Simulation summary

compound & space group & system & functional & result \\
\hline
HfZrTiS6 & R3 & two-dimensional structure, 2-layer & PBE+D3(BJ) & direction-averaged hole mass m$_{h}$ (harmonic mean) 0.226 mₑ \\
NaCl-type GdN(001) surface & - & thickness t = 12.2 Å & LDA & surface energy per unit area 1.1 J/m2 \\